First-principles data

Si grain boundary diffusion along the Σ9 (221)[1-10] symmetric tilt boundary in fcc Al was studied in r2SCAN (remark: this method missed its lab check), where its Em of the Si–vacancy complex on Al sites, ∥ [1-10] equals 0.35 eV, its Em of the Si–vacancy complex on Al sites, ∥ [11-4] equals 0.63 eV, its Em of the Si interstitial/interstitialcy along [1-10] equals 0.54 eV and its Em of the Si interstitial/interstitialcy along [11-4] equals 1.01 eV.